Compound  Symmetry  System  Theory  Remark  Zero-phonon transition energy for electron capture by the q = 0 defect [eV]  Relaxation energy for electron capture in charge state 0 [eV]  Mean energy of the phonons coupled to electron capture by a center of charge 0 [meV]  HR factor S, lower limit (e⁻ capture, charge state 0)  Classical energy barrier to non-radiative electron capture by the defect in charge state 0 [eV]  Emission FWHM at 300 K for electron capture in charge state 0 [eV]
HfZrO4  Cmmm  Er on Hf's site  r2SCAN with HSE06 band edges + a polaron self-interaction correction  this method missed its lab check on levels  4.70  1.24  50  24.8  2.40  0.68